Calculated properties

Compound	System	Method	Remark	Number of free carriers per dopant atom in the host bands	Computed bandgap of the undoped material [eV]	Computed E_g between filled and empty bands (doped supercell, sampled k-points) [eV]
R3m InGaZnO₄ with 11.1% of the In atoms replaced by La (1.4×10²¹ cm⁻³)	ordered uncharged dopants in a crystal with separate gallium and zinc layers, r2SCAN-optimized lattice of the undoped material, spin-orbit effects ignored	HSE06 on r2SCAN geometries	not checked against measurements	0.00	2.995	3.152